Compound, Case, Method, Remark, Result
aqueous-phase oxidation of SiH2(OH)-Ge(GeH3)3 (a model cluster for SiGe) with H2O2 at the Si-Ge bond, "reactants plus 3 explicit H2O, etchant conc. 1 M, multistep oxidative route", PBE0-D3(BJ)/SMD//B3LYP-D4, "this method missed its lab check; in ωB97M-V/SMD it lies below a neighboring minimum, so is no barrier from that side", "free energy of activation from the separated reactants to the first transition state at 25 °C (Si–O bond formation with 2 hydrogen transfers) 70.4 kJ/mol; TS2 free energy vs. free reactants (2 H transfers, 25 °C) 68.1 kJ/mol"
the aqueous cleavage of the Si-O bond of Si(OH)2F-OSiH3 (a cluster model of SiO2) by acid hydrolysis with H3O⁺, "3 further explicit waters, etchant at 1 mol/L, associative path", ωB97M-V/C-PCM//B3LYP-D4, "this method missed its lab check; in ωB97M-V/SMD it lies below a neighboring minimum, so is no barrier from that side; probably too high, as the hydronium must stay beside the bond", "relative Gibbs energy of TS1 (Si-O formation, 25 °C, separated reactants taken as zero) 68.0 kJ/mol"
aqueous cleavage of the Ge-Si bond of Ge(OSiH3)2(SiH3)-SiH3 (a cluster model of SiGe under its native oxide) by HF, "3 extra explicit H2O, [etchant] = 1 M, associative pathway", PBE0-D3(BJ)/SMD//B3LYP-D4, "this method missed its lab check; in ωB97M-V/SMD it lies below a neighboring minimum, so is no barrier from that side", free energy of activation from the separated reactants to the first transition state at 25 °C (Ge–F bond formation with 2 hydrogen transfers) 42.8 kJ/mol
Si-Si bond cleavage in SiH(OSiH3)2-SiH3 (a cluster model of the native oxide on silicon) by OH⁻ in aqueous solution, "3 extra explicit H2O, [etchant] = 1 M, associative pathway", r²SCAN-D4/SMD//B3LYP-D4, "this method missed its lab check; in ωB97M-V/SMD it lies below a neighboring minimum, so is no barrier from that side", "ΔG‡(TS1) vs. separated reactants (Si–O formation + H transfer, 25 °C) 31.1 kJ/mol; G(TS3, H transfer) − G(isolated reactants) at 25 °C -24.1 kJ/mol"